Simulation summary

DD-r²SCAN run on monoclinic HfO2 (P2_1/c, No. 14), S dopant on an O site, at the O site with 3 Hf neighbors (average distance 2.08 Å), spin moment 0 μB in the +2 charge state and 1 μB in the +1 charge state (remark: it has rearranged away from the named sites; a lower electronic state was found; one charge is never the lowest (negative U); the host also self-traps holes; such values missed their lab check) finished: vertical emission energy for radiative capture of a hole by the defect in charge state +1 = 0.41 eV, vertical photoionization energy for hole emission from charge state +2 = 5.24 eV